First-principles data

With rVV10, we obtain for TiCo intermetallic (space group Pm-3m, No. 221) a density of states within about 0.4 eV of the Fermi level of 1.090 states/eV per atom, a spin polarisation near the Fermi level of 19.00 % and a largest spin moment on one atom of 0.849 μB.